Simulation summary

When NbCrMo (No. 74) is calculated with PET-OMat-S (machine-learned potential), the transverse speed of sound in a polycrystal is 2.388 km/s and the elastic Debye temperature is 321.5 K.

We ran SevenNet-l3i5 (machine-learned potential) on Mg2Zr2PdPt3 (No. 44) and found that its formation energy is -0.92 eV/atom.

When a (0001)-oriented surface of Ti2VMo2 (No. 166) (d_slab = 18.0 Å) is calculated with HSE06, the calculated band gap is 0.00 eV.

We ran TM on a (10-10)-oriented surface of Mg3PtPd2Ga3 (No. 189) (d_slab = 12.0 Å) and found that its calculated band gap is 0.00 eV.